rev-vdW-DF2 predicts that the reaction CH3N(CH3)CH2CH(CH2)O* → CH3N(CH3)CH2CHCH2* + O* on Al-terminated θ-CuAl2(001) has a C-O distance in the transition state (breaking bond) of 1.86 Å, a magnitude of the transition state's imaginary frequency (rigid slab) of 338 cm-1, a net Bader charge on the adsorbate in the transition state of -1.89 e and a zero-point correction to the forward barrier of -0.06 eV.

rev-vdW-DF2 predicts that the fragmentation of adsorbed COOH into CO and OH adspecies on Si-terminated Mo5Si3(110) has a C-O distance in the transition state (breaking bond) of 1.84 Å, a magnitude of the transition state's imaginary frequency (rigid slab) of 232 cm-1, a net Bader charge on the adsorbate in the transition state of -0.68 e and a zero-point correction to the forward barrier of -0.08 eV.

rev-vdW-DF2 predicts that CCHOH* dissociation into CHC* and OH* on Ru(0001) has a C-O distance in the transition state (breaking bond) of 2.13 Å, a magnitude of the transition state's imaginary frequency (rigid slab) of 286 cm-1, a net Bader charge on the adsorbate in the transition state of -0.88 e and a zero-point correction to the forward barrier of -0.11 eV.

rev-vdW-DF2 predicts that the reaction CH3O* → CH3* + O* on Rh(111) has a C-O distance in the transition state (breaking bond) of 1.87 Å, a magnitude of the transition state's imaginary frequency (rigid slab) of 578 cm-1, a net Bader charge on the adsorbate in the transition state of -0.49 e and a zero-point correction to the forward barrier of -0.10 eV.

rev-vdW-DF2 gives the dissociation of adsorbed OC(O)C(O)O into adsorbed OC(O)CO and O on Cu(111) a C-O distance in the transition state (breaking bond) of 2.17 Å, a magnitude of the transition state's imaginary frequency (rigid slab) of 102 cm-1, a net Bader charge on the adsorbate in the transition state of -1.47 e and a zero-point correction to the forward barrier of -0.07 eV.

rev-vdW-DF2 predicts that the surface reaction CH2OH_ads → CH2_ads + OH_ads at the Al/Co-terminated (110) surface of CoAl has a C-O distance in the transition state (breaking bond) of 1.89 Å, a magnitude of the transition state's imaginary frequency (rigid slab) of 288 cm-1, a net Bader charge on the adsorbate in the transition state of -0.92 e and a zero-point correction to the forward barrier of -0.06 eV.

rev-vdW-DF2 predicts that the surface dissociation step CH2C(O)CHCCH* + * → CH2CCHCCH* + O* on Al/Ir-terminated IrAl(110) has a C-O distance in the transition state (breaking bond) of 2.08 Å, a magnitude of the transition state's imaginary frequency (rigid slab) of 366 cm-1, a net Bader charge on the adsorbate in the transition state of -1.94 e and a zero-point correction to the forward barrier of -0.09 eV.

rev-vdW-DF2 predicts that the dissociation of adsorbed CH2CO into adsorbed CH2C and O on Ni(111) has a C-O distance in the transition state (breaking bond) of 1.80 Å, a magnitude of the transition state's imaginary frequency (rigid slab) of 511 cm-1, a net Bader charge on the adsorbate in the transition state of -0.94 e and a zero-point correction to the forward barrier of -0.03 eV.

rev-vdW-DF2 gives COH* → OH* + C* on the Si/Ti-terminated C54-TiSi2(131) surface (a < b < c) (remark: the surface itself rearranges) a C-O distance in the transition state (breaking bond) of 1.85 Å, a magnitude of the transition state's imaginary frequency (rigid slab) of 399 cm-1, a net Bader charge on the adsorbate in the transition state of -2.17 e and a zero-point correction to the forward barrier of -0.07 eV.

rev-vdW-DF2 predicts that scission of surface-bound COH into surface-bound OH and a carbon adatom on Ir(111) has a C-O distance in the transition state (breaking bond) of 2.12 Å, a magnitude of the transition state's imaginary frequency (rigid slab) of 169 cm-1, a net Bader charge on the adsorbate in the transition state of -0.67 e and a zero-point correction to the forward barrier of -0.04 eV.

rev-vdW-DF2 gives the reaction CH3N(CH3)CHCH(CH3)O* → CH3CHCHN(CH3)CH3* + O* on Ni/Si-terminated NiSi(111) a C-O distance in the transition state (breaking bond) of 1.84 Å, a magnitude of the transition state's imaginary frequency (rigid slab) of 508 cm-1, a net Bader charge on the adsorbate in the transition state of -1.44 e and a zero-point correction to the forward barrier of -0.08 eV.